DFT results

Q: What does LDA give for CsRbO (space group R3m) (remark: doubtful: it relaxed to a cell whose proportions differ from the given one's by over 8%)?
A: The wavenumber of the lowest-lying optical phonon at the Brillouin zone centre (negative if imaginary) is 72.89 cm⁻¹.

Q: What does r2SCAN give for PtCu5Zn6 intermetallic (space group #71) (remark: doubtful: it relaxed to a cell whose proportions differ from the given one's by over 8%)?
A: The wavenumber of the lowest-lying optical phonon at the Brillouin zone centre (negative if imaginary) is 70.05 cm⁻¹.

Task: estimate the PET-OMat-S (machine-learned potential) result for Ti3ZnAl intermetallic (space group #63).
Answer: wavenumber of the lowest-lying optical phonon at the Brillouin zone centre (negative if imaginary) 119.4 cm⁻¹

Task: estimate the PBEsol result for IrGe4 (iridium germanide) (space group #68).
Answer: wavenumber of the lowest-lying optical phonon at the Brillouin zone centre (negative if imaginary) 71.24 cm⁻¹

Q: What does PET-OMAD-S (machine-learned potential) give for RhPtCu2 intermetallic (space group #160)?
A: The wavenumber of the lowest-lying optical phonon at the Brillouin zone centre (negative if imaginary) is 59.32 cm⁻¹.

Task: estimate the MACE-MPA-0 (machine-learned potential) result for Ti2IrO5 (titanium iridium oxide) (space group #12).
Answer: wavenumber of the lowest-lying optical phonon at the Brillouin zone centre (negative if imaginary) 56.66 cm⁻¹

Q: What does SevenNet-l3i5 (machine-learned potential) give for In2BSb3 (space group #119)?
A: The wavenumber of the lowest-lying optical phonon at the Brillouin zone centre (negative if imaginary) is 35.55 cm⁻¹.

Task: estimate the PBEsol result for V2WB6 (vanadium tungsten boride) (space group #191).
Answer: wavenumber of the lowest-lying optical phonon at the Brillouin zone centre (negative if imaginary) 133.5 cm⁻¹